Calculated properties

[r2SCAN on HSE06 geometries] alpha-quartz SiO2 (P3221), Fe on Si's site, charge +1, spin 3/2, about C2 symmetry, nucleus: Fe with 4 O at 1.69 Å, part of the defect and with the most spin: site spin magnetisation (Voronoi-cell integration) = 2.390 electrons